Computed values

4H-silicon carbide, complex formed by chlorine at the carbon position and phosphorus at the carbon position, 4H polytype, charge 0, on the C site with 4 Si at 1.88 to 1.90 Å and the C site with 4 Si at 1.89 Å, atom: Cl with 4 Si at 2.18 to 2.70 Å, part of the defect
functional: HSE06 ΔSCF on r²SCAN geometries
remark: such values missed their lab check, which had only other elements
Cl 2p core-level shift with respect to Cl_C in the +3 charge state: -2.18 eV